Calculated properties

r2SCAN gives CuWO4 in P21/c (remark: not the ground state) a unit-cell parameter a of 5.367 Å, a unit-cell parameter b of 4.641 Å and a c-axis lattice parameter of 5.605 Å.